{"formula": "rock-salt ThSe (100)/tetragonal SnO2 (100) junction", "xc": "r²SCAN+rVV10", "shortest distance across [Å]": 2.09, "interface dipole [eV]": -3.01}
{"formula": "cubic CdSe (110)/orthorhombic PbO (100) junction", "xc": "r²SCAN+rVV10", "work of separation [J/m²]": 0.25, "shortest distance across [Å]": 3.64, "interface dipole [eV]": 0.25}